With r2SCAN meta-GGA, we obtain for Pt5Cu7 (Cmmm) (on the lattice of Ni5Cu7) a Debye temperature (elastic) of 365.7 K. Calculations on HfPbSe3 (Amm2) with r2SCAN meta-GGA yield a lattice parameter along the a axis of 5.208 Å, a b-axis lattice constant of 7.317 Å, a c-axis length of 7.595 Å, a mass density of 7.145 g/cc and an average nearest-neighbour interatomic distance of 2.624 Å.